When Rb2MgHgF6 (rubidium magnesium mercury fluoride) in Fm-3m is calculated with GGA-PBEsol (remark: doubtful), the orientationally averaged effective hole mass (harmonic average) is 3.995 m0.
We ran optB88-vdW on As4Ga7N3 in R3 and found that its orientationally averaged effective hole mass (harmonic average) is 0.781 m0.